Computed values

With r2SCAN+rVV10, we obtain for wurtzite AlN ((0001) film at 0% biaxial strain) an effective coordination number (ECN) of Al of 4.0, a mean bond length around Al of 1.889 angstrom, an effective coordination number (ECN) of N of 4.0 and a mean bond length around N of 1.889 angstrom.
Calculations on the reaction Sr-O + H2O → Sr-OH + H-O of one molecule with one Sr-O bond in a-SrTiO3 (at one 2.59 Å bond picked as typical, with the attacked Sr bonded to 7 O, and the leaving O to 1 Ti and 3 Sr at angles of 106°, 110° and 118° to the bond) with PBE0-D3(BJ) on r2SCAN+rVV10 geometries (remark: a learned potential made the glass; the attacked bond doesn't fully break) yield a calculated Γ-point band gap of the cell at the transition state of 5.38 eV and a calculated zone-center band gap of the reacted supercell of 5.24 eV.
Calculations on the reaction Hf(NMe2)4 → Hf(NMe2)3* + NMe2* (dissociative adsorption) on bare β-phase Si3N4 (0001) surface (1.50 nm² cell) with rev-vdW-DF2//r2SCAN+rVV10 (remark: r2SCAN+rVV10 missed its lab check on barriers; a higher saddle may lie on the way; other bonds change too; the saddle may be that of another motion) yield an energy barrier of the reverse step of 0.61 eV.
Calculations on the reaction Hf-O + NH3 → Hf-NH2 + H-O of one molecule with one Hf-O bond in a-HfO2 (at one 2.2 Å bond picked as typical, with the attacked Hf bonded to 6 O, and the leaving O to 4 Hf at angles of 99°, 102° and 105° to the bond, in the product) with r2SCAN+rVV10 (remark: a learned potential made the glass; other bonds change too; the attacked bond doesn't fully break) yield a Bader atomic charge Q of the attacked hafnium centre of 2.64 e, a Bader charge of the leaving oxygen of -1.36 e, a partial charge (Bader) on the molecule's N of -1.45 e and a Bader charge of the transferred hydrogen of 0.65 e.
With rev-vdW-DF2, we obtain for CN overlayer on CoSi2(110) with both Co and Si exposed (1.21 nm² cell) a WF at 10.7 per nm² of 7.89 eV, a mean atoms-in-molecules (Bader) net charge per adsorbate at 10.7 per square nanometre of -0.87 e, a WF at 11.5 per nm² of 8.30 eV, a mean atoms-in-molecules (Bader) net charge per adsorbate at 11.5 per square nanometre of -0.82 e, a WF at 13.2 per nm² of 8.82 eV and a mean atoms-in-molecules (Bader) net charge per adsorbate at 13.2 per square nanometre of -0.76 e.
Calculations on CpH adsorbed on Si-terminated HfSi(210) (axes b < c < a) with detailed balance with unit sticking on r2SCAN+rVV10//rev-vdW-DF2 (remark: the same calculation in rev-vdW-DF2 missed its lab check on binding energies) yield a log10 of the rate constant for desorption in s⁻¹ at 200 °C of 5.1, a log10 of the rate constant for desorption in s⁻¹ at 300 °C of 7.3 and a log10 of the rate constant for desorption in s⁻¹ at 400 °C of 8.8.
With r2SCAN+rVV10 with HSE06 band edges, we obtain for an interstitial hydrogen atom (H_{i}) in arsenic triselenide (As2Se3) in C2/m, No. 12 (in the growth that favours it most, with chemical potentials relative to the elements of -0.71 eV for H) (remark: a lower state may be missing; not checked against measurements) a ΔE_f(q = +1) with the Fermi energy at the VBM of 0.73 eV, a ΔE_f(q = -1) with the Fermi energy at the VBM of 2.03 eV and an energy of defect formation with the Fermi level at the gap centre of 1.26 eV.
With B2GP-PLYP-D3(BJ)//ωB97X-D3(BJ), we obtain for gaseous C3F3 (name: trifluoropropargyl radical) (remark: not checked against measurements; spin-contaminated) a vertical detachment energy of the anion of 3.03 eV.
Calculations on the gas-phase reaction In(iBu)Cl2 → InCl2 + iBu with r2SCAN-D4//PBE0-D3(BJ) (remark: not checked against measurements) yield a bond dissociation enthalpy at 298 K of 229.3 kJ/mol.
Calculations on O at a vacancy trap on the Al sublattice of trinickel aluminide (Ni3Al) in Pm-3m, No. 221 with RPBE on rescaled r2SCAN geometries (remark: not checked against measurements; run without spin, though r2SCAN would give the crystal moments) yield a base-10 logarithm of the number of vacancies per host atom needed to bind half of the oxygen atoms at 100 °C of -14.9, a base-10 logarithm of the number of vacancies per host atom needed to bind half of the oxygen atoms at 400 °C of -8.7 and a base-10 logarithm of the number of vacancies per host atom needed to bind half of the oxygen atoms at 800 °C of -5.8.
With harmonic transition-state theory on rev-vdW-DF2, we obtain for COH* ⟶ CO* + H* at the Si-terminated (011) facet of PtSi (lattice constants b < a < c) (remark: this method missed its lab check on barriers; the surface itself rearranges) a log10 k_fwd (s⁻¹) at 200 °C of 8.8, a log10 k_fwd (s⁻¹) at 300 °C of 9.5, a log10 k_fwd (s⁻¹) at 400 °C of 10.0 and a log₁₀(k_−1/s⁻¹), reverse step, per site with θ = 1 for each reacting adsorbate, T = 300 °C of -2.1.
Calculations on an In atom (bonded to 5 O; 3.68 Å from the defect) at interstitial H (charge +1; as a hydroxyl; nearest metals In at 2.7 Å, In at 2.8 Å, In at 3.1 Å, In at 3.2 Å and In at 3.2 Å) in amorphous In2O3 with r2SCAN (remark: not checked against measurements; a learned potential made the glass; includes a lasting rearrangement of the glass; without the cell's charged background, about 0.2 eV higher per unit of positive charge; with the core hole its sign may differ) yield a ΔE_B(In 1s, initial state) with respect to the pristine-film In average of 0.22 eV and an initial-state In 1s core-level binding energy shift relative to the same atom in the defect-free structure of -0.03 eV.
With ωB97M-V/SMD//B3LYP-D4, we obtain for the aqueous reaction of water with the SiGe model cluster SiH2(GeH3)-GeH3 that breaks the Si–Ge bond (3 further explicit waters, in pure water, associative path) (remark: this method missed its lab check; ωB97M-V's barriers for Ge and SiGe are far above those from measured etch rates) a Δ‡G at 25 °C (greatest increase from the reactants or any preceding local minimum) of 115.2 kJ/mol and a decadic logarithm of the Eyring–Polanyi rate per bond in s⁻¹ at 25 °C in neat water of -7.4.
With r2SCAN, we obtain for the Ir-Ir contact between fcc (111) faces with interfacial N at 3.5 at/nm² (listed from the bottom up, close-packed rows parallel, the two leads aligned) (remark: this method missed its lab check; an idealized interface) a minimum work of separation of 3.47 J/m^2.
Calculations on the reaction MoOF4 → MoOF3* + F* on amorphous Ta2O5 with 4.7 OH per nm² (1.27 nm² cell) with optB88-vdW//r2SCAN+rVV10 (remark: r2SCAN+rVV10 missed its lab check on barriers; one patch of a glass that a learned potential made; the slab has a lower form) yield a TS energy relative to separated reactants of -1.11 eV.
With HSE06, we obtain for a defect pair of a substitutional selenium dopant and a substitutional arsenic dopant (SeSi–AsSi) in diamond cubic silicon in Fd-3m, No. 227 (net spin 0 μB at charge +1 and 1 μB at charge 0) a generalized coordinate change ΔQ, charge states +1/0 of 0.84 amu^½ Å and a maximum ionic displacement between the +1 and 0 charge states of 0.08 angstrom.